First-principles data

When C on O's site with added H near the interface of amorphous SiO2 on amorphous InGaZnO4 (model 2) (6.6 Å into the amorphous InGaZnO4 from interface 1) is calculated with r²SCAN (remark: one site in one model; one charge is only metastable; the glass itself may hold the carrier; the passivant doesn't stay bonded at the defect; includes a wider rearrangement of the stack; an unsure charge correction; its depth differs with its charge; the same calculation in HSE06 missed its lab check), the transition level above valence band of amorphous InGaZnO4 (+7/-1) is 1.66 eV.